formula, space group, system, theory, remark, result
4H-SiC, P63mc, "Sc on Si's site next to a vacancy of Si, on the hexagonal site of Si and the quasi-cubic site of Si, net spin 2 μB at charge -1 and 3 μB at charge -2, in a metastable form at charge -1", r²SCAN + one-dimensional multiphonon theory with HSE06 coupling, "the same atoms are lower as another defect; may be a broken-symmetry spin state; the spin is unsure; the pair isn't bound at some charges; other routes probably dominate; such values missed their lab check badly, and real capture can be far faster", "direct NMP electron capture cross section, 300 K, charge state -1 6.7e-24 cm²; σp(T = 300 K) for direct multiphonon capture of a hole at a defect of charge -2 5.7e-20 cm²"
antipolar orthorhombic (Pbca) HfO2 with Ti on 12.5% of the cation sites, -, "clamped to the polar phase's (001) plane at 0% biaxial strain, in its own lowest orientation, one quasi-random Hf28Ti4O64 cell", DFT (LDA), not checked against measurements, calculated Eg (counting any defect levels) 3.0 eV
Ir3 Li1, Imm2, "(011) single crystal, in-plane transport perpendicular to [100], fully diffuse surface scattering (p = 0)", r²SCAN + a Boltzmann size-effect model, not checked against measurements; its bulk resistivity comes from a calculation that missed its lab check, "line resistivity at 295 K (5 nm CD, aspect ratio 1) 43.7 μΩ-cm; line resistivity at 295 K (10 nm CD, aspect ratio 1) 32.3 μΩ-cm; line resistivity at 295 K (20 nm CD, aspect ratio 1) 26.7 μΩ-cm"
Ru, Fm-3m, "in biaxial tension in (100), equal strains in the plane, free along its normal", DFT (r2SCAN), "run without spin, though a magnetic state lies lower at the highest stress", d(Ru–Ru) of the most stretched bond at a biaxial strain of 0% 2.676 Å; d(Ru–Ru) of the most stretched bond at a biaxial strain of 0.8% 2.698 Å; d(Ru–Ru) of the most stretched bond at a biaxial strain of 2% 2.730 Å; d(Ru–Ru) of the most stretched bond at a biaxial strain of 4% 2.783 Å